Within DFT (r2SCAN), the (11-20) surface of MgCdS2 in P3m1 (8.2 Å film) is found to have a valence band maximum below the vacuum level of 6.60 eV.
Within DFT (PBEsol), an Al_Ge center (next to 4 Ge) in Ge2Si in #74 (1/20 substitution) is found to have a cell parameter a of 3.963 Å, a b lattice parameter of 3.972 Å, a c of 16.76 Å, an average distance from the impurity site to the 4 nearest atoms of 2.452 Å and a change in cell volume per atom of 0.305 %.
Within PBE+D3(BJ), cubic Laves phase NaAu2 is found to have a DOS near E_F (about ±0.4 eV) of 0.238 states/eV per atom.
GeSi2N4 in #11 was studied in PET-MAD-S 1.6 (machine-learned potential), where its heat of formation equals -0.93 eV per atom.
Within LAK, a Ga_Pt center (next to 1 Ge, 2 Ir, 2 Pt and 5 Si) in Pt3IrGeSi3 in #6 (8.33% Ga-doped) is found to have a DOS near E_F (about ±0.4 eV) of 0.249 states/eV per atom.
A neutral S vacancy (next to 4 Cd) in MgCd3S4 in Amm2 (32-atom cell) was studied in DFT (PBE), where its average outward displacement of the defect's nearest neighbors equals -0.386 Å and its maximum host-atom displacement equals 0.497 Å.
A (110) surface slab of GaSb (~9 Å thick) was studied in DFT-LDA, where its valence band maximum below the vacuum level equals 4.74 eV.
A P_I^{×} center in HgCdPI in #25 (32 atoms per supercell, pure elements as reference) was studied in r²SCAN+rVV10 (remark: doubtful: it includes the strain energy of another functional's geometry), where its E_form equals 3.15 eV.
Within DFT-LDA, a (001)-oriented KF surface in #225 (21.2 Å thick film) (remark: doubtful: it includes the strain energy of another functional's geometry) is found to have an E_surf of 0.29 J/m2.
A V_Lu^{×} center in InLuLi2 in #225 (32 atoms per supercell) was studied in DFT (PBE), where its average outward displacement of the defect's nearest neighbors equals -0.395 Å and its maximum host-atom displacement equals 0.395 Å.
Sc substituting for Ti in 1T-TiSe2 in P-3m1 (under -3.6% of biaxial strain in the (0001) plane, 1 in 9) was studied in GFN1-xTB (tight binding) (remark: doubtful: it relaxed to a cell whose proportions differ from the given one's by over 8%), where its DOS near E_F (about ±0.4 eV) equals 0.763 states/eV per atom.
Within PBE+D3(BJ), a V_Te^{×} center in Hf3S2Se3Te in #156 (36 atoms per supercell) is found to have an average outward displacement of the defect's nearest neighbors of -0.024 Å and a maximum host-atom displacement of 0.058 Å.